Computed values

compound; space group; system; functional; remark; result
rhombohedral Hf3 N4 Zr1; R3m; neutral vacant Hf site (VHf) (site 1 of 3), 32-atom supercell; rMS-RPBEl; -; density of electronic states g(E) within roughly 0.4 eV on either side of the Fermi level 0.302 states/eV per atom
hexagonal Mo1 Se2 Te4 W2; P-6m2; neutral W on the Te site (WTe) (site 2 of 2), 36-atom cell, μ_i = μ_i(pure element); DFT-LDA; doubtful: it includes the strain energy of another functional's geometry; formation energy 4.8 eV
Zn2HgBiI3; Pm; -; DFT (r2SCAN); -; "mean Hg–neighbor distance (2 nearest neighbors) 2.832 Å; mean Zn–neighbor distance (2 nearest neighbors) 2.638 Å"
orthorhombic Ir3 Mo1 Ti4; Fmmm; -; SG4; -; calculated bandgap 0.0 eV
orthorhombic Au1 Ga1 Zr1(110) surface; Pnma; slab thickness = 6.9 Å; hybrid DFT (HSE06); -; density of electronic states g(E) within roughly 0.2 eV on either side of the Fermi level 0.447 states/eV per atom
orthorhombic trititanium aluminide(100) surface; Pmmn; slab thickness = 9.2 Å; DFT (r2SCAN); -; E_vac − E_F 4.4 eV
tetragonal Co1 Ru1 Sc4(100) surface; I422; slab thickness = 15.6 Å; r²SCAN+rVV10; -; density of electronic states g(E) within roughly 0.2 eV on either side of the Fermi level 0.814 states/eV per atom
SrCa4Mg; P4/mmm; (110) surface, 8.5 Å film; hybrid DFT (HSE06); -; density of electronic states g(E) within roughly 0.2 eV on either side of the Fermi level 0.900 states/eV per atom
triclinic Ge1 Si2 Sn2; P-1; In at the Ge position (InGe), 1 in every 6 substituted; hybrid DFT (HSE06); doubtful: it includes the strain energy of another functional's geometry; substitution energy 0.5 eV
Eu1 In4; -; (110) surface slab, around 9 angstroms thick, outermost indium swapped out for magnesium; HISS; -; E_vac − E_F 3.3 eV
triclinic Ge1 Pt10 Si4; P-1; -; OFR2; -; density of electronic states g(E) within roughly 0.4 eV on either side of the Fermi level 0.246 states/eV per atom
cubic Ca3 Ni4 Si4; I-43m; -; DFT-LDA; doubtful: the average over energy may be far from the value at the Fermi level itself, and can even change the other way; density of electronic states g(E) within roughly 0.4 eV on either side of the Fermi level 0.542 states/eV per atom
hexagonal In3 La3 Pt2; P-62m; -; DFT (PBEsol); -; bulk elastic modulus 77 GPa
rhombohedral Al9 Cu4 Pt2; R3; neutral vacant Al site (VAl) (site 4 of 5), 30-atom cell, μ_i = μ_i(pure element); optB88-vdW; doubtful: it includes the strain energy of another functional's geometry; formation energy 0.8 eV
Fe2CoPt; I-4m2; (100) surface, 3.6 Å film; hybrid DFT (HSE06); -; net spin moment 2.3 μB per atom
hexagonal Ba1 Li1 P1(11-20) surface; P-6m2; slab thickness = 17.5 Å; hybrid DFT (HSE06); -; calculated minimum direct band gap 1.210 eV
monoclinic Ga1 In7 P7 Sb1; Cm; -; hybrid DFT (HSE06); -; "calculated largest energy gap near the Fermi level 0.527 eV; calculated E_LUMO − E_HOMO 0.527 eV"
cubic In1 Mg1 Sc2; Fm-3m; neutral vacant Mg site (VMg), 32-atom supercell; TASK; -; density of electronic states g(E) within roughly 0.4 eV on either side of the Fermi level 0.693 states/eV per atom
CdHgS2; -; (100) film, about 10 Å thick ({110} on the underlying cubic axes), with Se for the outermost S; sX-LDA; -; EA 4.7 eV
tetragonal CZTS; I-4; Pd at the Zn position (PdZn), 1 in every 4 substituted; DFT (r2SCAN); doubtful: the moment doesn't fit the electron count, so bands are partly filled on this k-mesh; "total spin moment m_s of the cell 0.593 μ_B; largest local magnetic moment (spin contribution) 0.185 μ_B"
monoclinic Ge1 Nb1 Pt1; P21/m; -; hybrid DFT (HSE06); doubtful: it includes the strain energy of another functional's geometry; formation energy from the elements -0.7 eV per atom
Hf5Zr2N2; C2/m; -; DFT (r2SCAN); -; "a-axis length 10.27 Å; b lattice parameter 4.437 Å; c-axis lattice parameter 7.255 Å"
tetragonal Mg2 Na1 P2 Rb1; P4mm; neutral vacant Na site (VNa), 24-atom supercell; DFT (r2SCAN); -; largest local magnetic moment (spin contribution) 0.112 μ_B
tetragonal Ba2 O1 P2 Sr2(100) surface; I4/mmm; slab thickness = 9.6 Å; DFT (r2SCAN); -; ionisation energy 2.3 eV